DFT results

crystal & functional & remark & defect segregation energy, E$_{seg}$, from the NiAl bulk to the boundary (negative for attraction) [eV] \\
\hline
diffusion of the pair of substitutional S and a vacancy on Ni sites along the Σ5 (210)[001] symmetric tilt grain boundary in CsCl-type NiAl & RPBE & not checked against measurements & -1.50 \\